1. Cd2AsP3 [C2], neutral Cd interstitial, 24-atom cell, from the pure elements: PET-MAD-S 1.6 (machine-learned potential) defect formation enthalpy ΔH_f 0.9 eV
2. FeCoNi6 [P4/mmm], neutral Co-on-Ni antisite (next to 4 Fe and 8 Ni), 32-atom cell, from the pure elements: r2SCAN (remark: doubtful: it includes the strain energy of another functional's geometry) defect formation enthalpy ΔH_f 0.0 eV